DFT results

When Ga5AsSb4 in I-4m2 is calculated with r2SCAN, the CBM effective mass is 0.02 mₑ.
We ran r²SCAN+D3(BJ) on C$_{2}$BiSbO$_{6}$ in R3m, #160 and found that its CBM effective mass is 0.40 mₑ.
We ran PBEsol on ScSeF in P4/nmm, #129 and found that its CBM effective mass is 0.47 mₑ.
When Cs$_{2}$RbKF$_{4}$ in P2/m, #10 is calculated with r2SCAN, the CBM effective mass is 0.45 mₑ.
When AuSbO$_{2}$ in P2$_{1}$/m, #11 is calculated with PBEsol, the CBM effective mass is 0.63 mₑ.
When Na$_{2}$TiTeO$_{6}$ in R-3, #148 is calculated with PBEsol, the CBM effective mass is 0.60 mₑ.
We ran PBEsol on Cd$_{2}$Hg$_{3}$ZnS$_{6}$ in Cm, #8 (remark: doubtful: the gap is so narrow that the bands may be inverted) and found that its CBM effective mass is 0.04 mₑ.
When GaAsO$_{4}$ in I4$_{1}$/amd, #141 is calculated with PBEsol, the CBM effective mass is 0.20 mₑ.
We ran PBEsol+D3 on AsPO$_{4}$ in Cmcm, #63 and found that its CBM effective mass is 0.65 mₑ.
We ran r2SCAN on Mg$_{4}$Hg$_{2}$Se$_{4}$TeS in Cm, #8 and found that its CBM effective mass is 0.15 mₑ.
We ran OFR2 on Na$_{2}$LaBiS$_{4}$ in P2/m, #10 (remark: doubtful) and found that its CBM effective mass is 0.41 mₑ.
We ran PBEsol on Ca$_{5}$OSe$_{4}$ in I-4m2, #119 and found that its CBM effective mass is 0.35 mₑ.
We ran mBEEF on dolomite-type SrMgC$_{2}$O$_{6}$ and found that its CBM effective mass is 1.47 mₑ.
When RbBe2F5 in C2 is calculated with LDA, the CBM effective mass is 0.62 mₑ.
When MgSiO$_{3}$ in R32, #155 is calculated with mBJ, the CBM effective mass is 0.44 mₑ.
When PbAtI in Cm, #8 is calculated with LDA, the CBM effective mass is 0.22 mₑ.